[ωB97M-V//r²SCAN+rVV10] SiOCH, modeled as methylated amorphous SiO2 with 2.8 Si-CH3 and 1.4 OH per nm², reaction [C2H3O2]* + Ru(EtCp)(NC4H4) → EtCp* + [C2H3O2]Ru(NC4H4) (Ru(EtCp)(NC4H4) = (ethylcyclopentadienyl)(pyrrolyl)ruthenium) at a full inhibitor layer of acetic acid (bound by AcOH + OH* → C2H3O2* + H2O; 0.7 per nm²), simulation cell cross-section 1.45 nm² (remark: not checked against measurements; a higher saddle may lie on the way; from a constrained structure, not a true saddle; one patch of a glass that a learned potential made; the constraint may raise the top; the slab may have a lower form): transition-state energy referenced to the reactants at infinite separation = 3.21 eV, energy barrier with respect to the adsorbed state = 3.94 eV
[optB88-vdW//r²SCAN+rVV10] bare W(110), reaction [C5H7O2]* + WCl5 → Cl* + [C5H7O2]WCl4* at a full inhibitor layer of acetylacetone (enol) (bound by Hacac → C5H7O2* + ½ H2; 2.7 per nm²), 1.48 nm² cell (remark: not checked against measurements; from a constrained structure, not a true saddle; the top may be a constrained point on the way into the layer): transition-state energy referenced to the reactants at infinite separation = 0.09 eV